GaNaO2 (I-42d, #122) (-3% biaxial strain in the (100) plane, other dimensions held) was studied in GGA-PBEsol, where its static dielectric constant ε_0 equals 7. Ca4SSe2Te (P-4m2) was studied in GGA-PBEsol, where its static dielectric constant ε_0 equals 10. WCaBa2O6 (C2/m, #12) (+2% uniaxial strain along [001], other dimensions held) was studied in r²SCAN, where its static dielectric constant ε_0 equals 28. Sc3YO6 (R-3, #148) was studied in GGA-PBEsol, where its static dielectric constant ε_0 equals 18. Within GGA-PBEsol, CuYOSe (P4/nmm, #129) is found to have a static dielectric constant ε_0 of 20. Within r²SCAN+D4, PoAlGaS4 (I-4, #82) is found to have a static dielectric constant ε_0 of 12. Mg4ZnCdSe6 (P1) was studied in GGA-PBEsol, where its static dielectric constant ε_0 equals 8. Li4SrBi2 (R-3m) was studied in GGA-PBEsol (remark: doubtful), where its static dielectric constant ε_0 equals 19. Within GGA-PBEsol, Ba4SeTe3 (Pmmm, #47) (at 4.5 GPa) (remark: doubtful) is found to have a static dielectric constant ε_0 of 12. Li2KRbSe2 (P4mm, #99) (-1.5% biaxial strain in the (110) plane) was studied in r²SCAN, where its static dielectric constant ε_0 equals 8. Within GGA-PBEsol, AlAs (+2% biaxial strain in the (111) plane, other dimensions held) is found to have a static dielectric constant ε_0 of 12. In experiments on unstrained AlAs (zincblende, F-43m), the static permittivity is 10.1 (300 K). ZnMgLi2Rb2Se4 (C222, #21) was studied in r²SCAN, where its static dielectric constant ε_0 equals 9. Sr2SH2 (P-3m1) was studied in GGA-PBEsol, where its static dielectric constant ε_0 equals 9. Al2Mg3O6 (R3m, #160) was studied in GGA-PBEsol, where its static dielectric constant ε_0 equals 10. Within GGA-PBEsol, SnGe3RuP4 (P1, #1) (remark: doubtful) is found to have a static dielectric constant ε_0 of 24. SnSrF6 (R-3m, #166) was studied in PBEsol+U, where its static dielectric constant ε_0 equals 18. GaAl2K3Sb3H3 (Cm, #8) was studied in GGA-PBEsol, where its static dielectric constant ε_0 equals 11. KLiBeTe2 (P3m1) was studied in r²SCAN, where its static dielectric constant ε_0 equals 10. Within r²SCAN, SnBaF6 (Fm-3m, #225) (-0.8% biaxial strain in the (001) plane) is found to have a static dielectric constant ε_0 of 4. K5H4Cl (Immm, #71) was studied in GGA-PBEsol, where its static dielectric constant ε_0 equals 9. ZnSc2GeO6 (R3, #146) (+3.6% shear strain between [11-20] and [1-100]) was studied in GGA-PBEsol, where its static dielectric constant ε_0 equals 19. Within GGA-PBEsol, La4Ba3O9 (R3, #146) is found to have a static dielectric constant ε_0 of 30. Ag3FrS2 (P-3m1, #164) was studied in GGA-PBEsol, where its static dielectric constant ε_0 equals 7. Within GGA-PBEsol, BeMgGe2As4 (I-4, #82) (remark: doubtful) is found to have a static dielectric constant ε_0 of 15.